Computed values

LuMoO4 (C2/c) by PBEsol → total magnetic moment per atom 0.16 Bohr magnetons per atom
CIN (Pmmn) by rVV10 (remark: doubtful: it relaxed to a cell whose proportions differ from the given one's by over 8%) → mean atomic volume 25.3 Å³ per atom